AgCuSnBi (space group P3m1)
functional: LAK
remark: doubtful: it includes the strain energy of another functional's geometry
formation energy: 0.2 eV/atom

SnZnSeTe, sheet
functional: WC
remark: doubtful: it includes the strain energy of another functional's geometry
formation energy: -0.2 eV/atom

orthorhombic Ga₄PSb₃ (space group Amm2, No. 38)
functional: PET-OMAD-S (machine-learned potential)
formation energy: -0.1 eV/atom

WTaS₂Se₂, sheet
functional: PET-MAD-S 1.6 (machine-learned potential)
formation energy: -0.9 eV/atom

rhombohedral Sn₂Ge₃Se₃Te₂ (space group R3m, No. 160)
functional: PBEsol
formation energy: -0.3 eV/atom

tetragonal CoPdGe (space group P4/nmm, No. 129)
functional: SevenNet-0 (machine-learned potential)
formation energy: -0.4 eV/atom

tetragonal TaSiC₂ (space group P4̄m2, No. 115)
functional: PBE
formation energy: 0.2 eV/atom

tetragonal NaLaHf₂O₆ (space group P4/mmm, No. 123)
functional: TPSS
remark: doubtful: it includes the strain energy of another functional's geometry
formation energy: -3.3 eV/atom

Ni2ZnCu (space group Fm-3m)
functional: PBEsol
formation energy: -0.1 eV/atom

cubic MgCo₃Sn₄O₁₂ (space group Im3̄, No. 204)
functional: PBE+U
formation energy: -1.8 eV/atom

orthorhombic Sc₃TaO₇ (space group Cmmm, No. 65)
functional: PBE
formation energy: -3.2 eV/atom

orthorhombic Pt₃AlPb₂I₂ (space group Imm2, No. 44)
functional: r2SCAN+rVV10
remark: doubtful: it includes the strain energy of another functional's geometry
formation energy: -0.3 eV/atom